Computed values

IrSnZn (P4/nmm) by DFT (r2SCAN) → ρλ product along the least favorable axis 16.3 ×10⁻¹⁶ Ω m²
InLuRh (Pnma) by DFT (r2SCAN) → ρλ product along the least favorable axis 42.3 ×10⁻¹⁶ Ω m²
GaPd2Y2 (Immm) by DFT (r2SCAN) → ρλ product along the least favorable axis 32.4 ×10⁻¹⁶ Ω m²
FeGe2Nb2 (C2/m) by DFT (r2SCAN) → ρλ product along the least favorable axis 51.7 ×10⁻¹⁶ Ω m²
Au2Cu3Zn4 (C2/m) by DFT (r2SCAN) → ρλ product along the least favorable axis 9.51 ×10⁻¹⁶ Ω m²
SrNiPtGa2 (P4/nmm) by DFT (r2SCAN) → ρλ product along the least favorable axis 30.8 ×10⁻¹⁶ Ω m²
CaCo2Si (R-3m) by DFT (r2SCAN) → ρλ product along the least favorable axis 269 ×10⁻¹⁶ Ω m², degree of transport spin polarisation 44 %
Mo2Pt3Rh4 (C2/m) by DFT (r2SCAN) → ρλ product along the least favorable axis 14.7 ×10⁻¹⁶ Ω m²
Ba2Zn3Sn (Fmmm) by DFT (r2SCAN) → ρλ product along the least favorable axis 63.7 ×10⁻¹⁶ Ω m²
Ba2InSn8 (P-1) by DFT (r2SCAN) → ρλ product along the least favorable axis 53.4 ×10⁻¹⁶ Ω m²
Ca2MgPd4Si3 (P-4m2) by DFT (r2SCAN) → ρλ product along the least favorable axis 20.0 ×10⁻¹⁶ Ω m²
BSnZr3 (Cmcm) by DFT (r2SCAN) → ρλ product along the least favorable axis 30.0 ×10⁻¹⁶ Ω m²
Al2Cu2PtRhTi2 (P-4m2) by DFT (r2SCAN) → ρλ product along the least favorable axis 15.7 ×10⁻¹⁶ Ω m²
Au2Fe3 (I4/mmm) by DFT (r2SCAN) → ρλ product along the least favorable axis 14.4 ×10⁻¹⁶ Ω m², degree of transport spin polarisation 62 %
MoNiTi2 (P4/mmm) by DFT (r2SCAN) → ρλ product along the least favorable axis 12.1 ×10⁻¹⁶ Ω m²
BaIn4LaSr2 (R-3m) by DFT (r2SCAN) → ρλ product along the least favorable axis 21.9 ×10⁻¹⁶ Ω m²
AlMo4 (I4/m) by DFT (r2SCAN) → ρλ product along the least favorable axis 14.1 ×10⁻¹⁶ Ω m²
layered double perovskite BaCo2LaO6 by r2SCAN+U → ρλ product along the least favorable axis 41.8 ×10⁻¹⁶ Ω m²
Ag2SeTe (Cm) by r2SCAN+rVV10 → ρλ product along the least favorable axis 90.8 ×10⁻¹⁶ Ω m²
Hf2Nb3Si4 (P21/c) by DFT (r2SCAN) → ρλ product along the least favorable axis 26.2 ×10⁻¹⁶ Ω m²
Mg2InGa6 (Immm) by DFT (r2SCAN) → ρλ product along the least favorable axis 20.0 ×10⁻¹⁶ Ω m²
Sc3Si8Zr (Pmm2) by DFT (r2SCAN) → ρλ product along the least favorable axis 41.9 ×10⁻¹⁶ Ω m²
Cu3SiO4 (I-42m) by DFT (r2SCAN) → ρλ product along the least favorable axis 72.0 ×10⁻¹⁶ Ω m², degree of transport spin polarisation -100 %
Nb15W (Cmmm) by DFT (r2SCAN) → ρλ product along the least favorable axis 6.53 ×10⁻¹⁶ Ω m²